Simulation summary

Formula  Case  Functional  Remark  Reactant adsorption energy (negative if bound) [eV]  Overall reaction energy (isolated reactants to isolated products) [eV]  Reaction energy ΔEr (free reactants to adsorbed products, desorption excluded) [eV]  Energy required to desorb the volatile reaction product [eV]
SiO2(101) surface in the α-cristobalite phase with a silanol number of 4.9 OH/nm² (single silanols)  etch step (*O)SiF(CH3)2 + HCl(g) → *OH + SiClF(CH3)2(g) (HCl breaking the last Si-O back bond), A_cell = 1.63 nm²  RPBE//r2SCAN+rVV10  not checked against measurements  0.00  0.09  0.19  -0.10